| Formula | Space group | Theory | Maximum local spin moment [μB] |
|---|---|---|---|
| Mg6FeO8 | Fm-3m | DFT-HSE06 | 1.941 |
| Gd2ZrO5 | Cmcm | TASK | 6.741 |